Computed values

CuZnFe₂S₄ (space group #121) by r²SCAN -> ρ_calc 4.11 g cm⁻³, E_coh per atom 3.93 eV/atom, electronic DOS g(EF) 0.626 per eV per atom
hexagonal Li2O2 (space group P63/mmc) by r²SCAN -> ρ_calc 2.39 g cm⁻³, signed distance to the hull of all other phases (positive above) -38 meV per atom, E_coh per atom 3.72 eV/atom [measured: density = 2.3 g/cm³]
Sr₂ScIn₂GaO₈ (space group #26), treated as non-magnetic by r²SCAN -> ρ_calc 6.14 g cm⁻³, E_coh per atom 5.30 eV/atom
Ba₆SrBi₃F₈ (space group #55) by r2SCAN+rVV10 -> ρ_calc 6.07 g cm⁻³, signed distance to the hull of all other phases (positive above) 6 meV per atom, E_coh per atom 4.86 eV/atom
Rb2GaTi(AsO4)3 (space group Cc), no spin by r²SCAN -> ρ_calc 4.16 g cm⁻³, E_coh per atom 4.54 eV/atom
rock salt AmO by r²SCAN -> ρ_calc 13.43 g cm⁻³, E_coh per atom 5.36 eV/atom, electronic DOS g(EF) 0.57 per eV per atom [measured: density = 13.397 g/cm³ (fcc)]
CaPb₅ (space group #164) by r²SCAN -> ρ_calc 9.83 g cm⁻³, signed distance to the hull of all other phases (positive above) 22 meV per atom, E_coh per atom 2.94 eV/atom, electronic DOS g(EF) 0.40 per eV per atom
BaLaTaVO₆ (space group #7) by r2SCAN+U -> ρ_calc 7.53 g cm⁻³